Simulation summary

| Formula | Symmetry | Case | Functional | Elastic strain energy [meV/atom] | Average in-plane stress (σxx + σyy)/2 (tensile > 0) [GPa] |
|---|---|---|---|---|---|
| Ge2In4La3 | C2/m, monoclinic | -3% biaxial strain parallel to (001) | PET-OMAD-S (machine-learned potential) | 23.49 | -4.917 |
| SiGe | P-6m2 | +0.75% biaxial strain in the (10-10) plane | PET-MAD-S 1.6 (machine-learned potential) | 1.417 | 1.315 |
| Br5Li2Ni | Cm, monoclinic | +0.8% biaxial strain parallel to (010) | PET-OMat-S (machine-learned potential) | 0.197 | 0.139 |
| GaBPAs | R3m | -1.2% biaxial strain in the (0001) plane | GGA-PBEsol | 3.971 | -2.966 |